DFT results

Formula, Symmetry, Functional, C44 [GPa]
intermetallic Ti12Cd2TlSn, P-6m2, MACE-MPA-0 (machine-learned potential), 32.99